DFT results

Formula  Symmetry  Case  Method  Remark  Highest Γ-point phonon frequency [cm^-1]
MgAlGaSnAs₄  I-4  at 1 GPa  DFT (PBEsol)  without LO-TO splitting  336
AuZn₄  I4/mmm  -  r2SCAN meta-GGA  without LO-TO splitting  191
YbHgSn  P63mc  +1% biaxial strain in the (0001) plane  r2SCAN meta-GGA  without LO-TO splitting  132
CuNiGe₄  R-3m  -  HSE06 hybrid DFT  without LO-TO splitting  211
ZrNb₂Si₂C₅  P3m1  -  SevenNet-0 (machine-learned potential)  without LO-TO splitting  798
Sc₂O₂Te  P-3m1  -  r2SCAN meta-GGA  without LO-TO splitting  491
LiCu2BiS4  I-42m  +1.5% biaxial strain in the (001) plane  DFT (PBEsol)  without LO-TO splitting  401
Zr₂S  P6₃/mmc  -  optPBE-vdW  without LO-TO splitting  310
ordered Sn₀.₂₅Si₀.₇₅  R-3m  +1.5% biaxial strain in the (0001) plane  CHGNet 0.3.0 (machine-learned potential)  without LO-TO splitting  357
Ga3BP3Sb  Amm2  -  r2SCAN meta-GGA  without LO-TO splitting  605
RbMgTlF₄  I4mm  +2.4% biaxial strain in the (001) plane  r²SCAN+D4  without LO-TO splitting  473
HfPdGeSi  Pmn2₁  -  r2SCAN meta-GGA  without LO-TO splitting  362